Simulation summary

At the SevenNet-l3i5 (machine-learned potential) level, ordered Na₀.₇₅Li₀.₂₅NbO₃ (R3) shows a Hill shear modulus of 26.16 GPa, a modulus of elasticity (Hill average) of 71.40 GPa, an ω_max(Γ) of the simulation cell of 873.4 cm⁻¹, an alloy formation enthalpy from the R3c parent compounds LiNbO₃ and NaNbO₃ of 10.15 meV per atom, a VRH Poisson's ratio of 0.365 and a speed of sound (longitudinal, polycrystalline) of 5.343 km/s.
At the PBEsol level, a neutral Si-site vacancy in jadeite (NaAlSi₂O₆) (40-atom host supercell, chemical potentials taken from the elemental phases) shows a ΔE_f of 15.2 eV.
According to PBEsol, Zn₂SiO₄ (Pbam) has an electron effective mass m* of 0.28 m0.
According to LDA, a slab model of the (010) surface of Ti-Al compound TiAl₂ (roughly 12 angstroms thick) has a density of states N(E) averaged over approximately E_F ± 0.2 eV of 0.495 states/eV per atom.
According to PBE+D3(BJ), Sb substituting for W in W2MoNbS8 (P-6m2) (1 in 6) has an a-axis length of 3.235 Å, a unit-cell parameter c of 23.93 Å, an average distance from the dopant site to its 6 nearest neighbors of 2.601 Å and a ΔV_atom/V_atom of 2.523 %.
At the PBEsol level, the Al-Cu compound Al₂Cu (P3̄m1) (remark: doubtful) shows a density of states N(E) averaged over approximately E_F ± 0.4 eV of 0.253 states/eV per atom.
At the r²SCAN level, neutral Se on the S site (next to 3 Zn) in ordered Pb₃ZnS₁.₅Se₂.₅ (Pm) (32-atom host supercell) shows an average outward breathing displacement of the defect's nearest neighbours of 0.092 Å and a displacement d_max of the most displaced host atom of 0.097 Å.
At the PBEsol level, the (010) facet of cadmium arsenide CdAs (Pbca) (7.8 Å thin film) shows a computed bandgap energy of 0.7 eV.
According to PBEsol, zincblende MgSe(110) surface (6.3 Å thin film) has an avg. NN distance r_NN of 2.518 Å, a film thickness (nucleus to nucleus) of 4.452 Å and a shortest interatomic distance d_min of 2.498 Å.
According to PBEsol, a neutral Hf-site vacancy (next to 2 C and 4 N) in Hf₅CN₄ (I4/m) (30-atom host supercell) has a density of states N(E) averaged over approximately E_F ± 0.4 eV of 0.225 states/eV per atom.
At the r²SCAN level, neutral H at an interstitial site in copper oxide Cu₂O (Pn3̄m) (supercell of 24 atoms, under oxygen-rich conditions) shows a ΔE_f of 1.2 eV.
At the PBE level, Na₃Li₃Cl₄I₂(110) surface (P2/m) (10.4 Å thin film) shows a computed bandgap energy of 3.5 eV.
According to HSE06@PBE, the (100) surface of tetragonal LaOCl (P4/nmm) (10.3 Å film) has an electron affinity of 0.6 eV.
At the r²SCAN level, neutral Ta on the Zr site in zirconium tantalum carbide ZrTaC₂ (R3̄m) (28-atom host supercell) shows an average outward breathing displacement of the defect's nearest neighbours of -0.051 Å and a displacement d_max of the most displaced host atom of 0.051 Å.
At the PBE level, the (11-20) surface of AlH3 (R-3c) (6.6 Å film) shows an electron affinity of 4.0 eV.
At the r²SCAN level, TiTaGe₂Si₂(100) surface (C2) (8.5 Å thin film) shows a density of states N(E) averaged over approximately E_F ± 0.2 eV of 0.470 states/eV per atom.
According to PBEsol, the (110) surface of Fe2CoNi (Pmmm) (6.1 Å film) has an avg. NN distance r_NN of 2.447 Å, a film thickness (nucleus to nucleus) of 4.023 Å and a shortest interatomic distance d_min of 2.443 Å.
According to PET-MAD-S 1.6+D3(BJ) (machine-learned potential), ordered LiCl₀.₆Br₀.₄(112̄0) surface (R3̄m) (3.6 Å thin film) has a surface energy per unit area of 0.4 J m⁻².
At the PBEsol level, a neutral In-site vacancy (next to 4 P) in ordered In₀.₅Ga₀.₅P₀.₇₅As₀.₂₅ (R3m) (32-atom host supercell, chemical potentials taken from the elemental phases) shows a ΔE_f of 3.5 eV.
At the r²SCAN level, Bi substituting for Zr (3-fold site) in ZrWN2 (P-6) (11.1% Bi) shows a density of states N(E) averaged over approximately E_F ± 0.4 eV of 0.149 states/eV per atom.
According to PBEsol, wurtzite AlSb(101̄0) surface (15.1 Å thin film) has a surface energy per unit area of 0.5 J m⁻².
At the PBE+D3(BJ) level, a 2D form of CdGeBr₆ (R3) (3L) (remark: doubtful) shows an ionization potential of 6.9 eV.
At the PBEsol level, Nb₂SC MAX phase(112̄0) surface (P6₃/mmc) (6.5 Å thin film) shows an avg. NN distance r_NN of 2.225 Å, a film thickness (nucleus to nucleus) of 5.443 Å and a shortest interatomic distance d_min of 2.106 Å.
At the PBE level, the copper silver indium selenide CuAgIn₂Se₄ (I4̄) shows a θ_D from elastic constants of 198.1 K.